First-principles data

compound  case  theory  remark  log10 of the rate of crossing the barrier in s⁻¹ (from the gas at 1 Torr, per free site, 25 °C)  log10 of the rate of crossing the barrier in s⁻¹ (from the gas at 1 Torr, per free site, 250 °C)  log10 of the rate of crossing the barrier in s⁻¹ (from the gas at 1 Torr, per free site, 600 °C)  log10 of the rate constant of crossing the barrier in s⁻¹ (from the adsorbed state, 25 °C)  log10 of the rate constant of crossing the barrier in s⁻¹ (from the adsorbed state, 250 °C)
dimerized Si(100)-(2×1) with one terminal Si-Cl bond per dimer atom  etch step Cl2(g) → Cl (on a further Si) + Cl (on a further Si), with the surface's Si-Si parted (the first reaction of Cl2 near the C-Si back bond of (*Si)2CCl2; once the site has reacted with 1 Cl2; C in place of the reacting Si atom), supercell cross-section 1.18 nm²  transition-state theory on rev-vdW-DF2//r2SCAN+rVV10  r2SCAN+rVV10 missed its lab check on barriers; another bond may react more easily; includes the strain of a crowded layer  -4.3  -1.5  0.1  1.9  6.0